Calculated properties

At the r2SCAN+rVV10 level, Np3ScRb4Te8 in R-3m shows a magnetization M of 0.75 μB/atom.

According to r2SCAN, Zn3Y3Si in Imm2 has a magnetization M of 0.12 μB/atom.